Simulation summary

| Crystal | Space group | System | Theory | Remark | Surface energy [J/m2] |
|---|---|---|---|---|---|
| NiCoHfSi$_2$ (100) surface | I$\bar{4}$m2 | 5.6 Å film | GGA-PBEsol | doubtful: it includes the strain energy of another functional's geometry | 2.63 |
| Pb$_2$SnSiCGe$_3$ (010) surface | Amm2 | 8.3 Å film | PET-OMat-S (machine-learned potential) | - | 0.60 |
| SrZnO2 | Pnma | (001) surface, 16.9 Å film | vdW-DF-C09 | doubtful: it includes the strain energy of another functional's geometry | 1.46 |
| GeSiO$_4$ (010) surface | Cmmm | 12.4 Å film | MACE-MPA-0 (machine-learned potential) | - | 0.96 |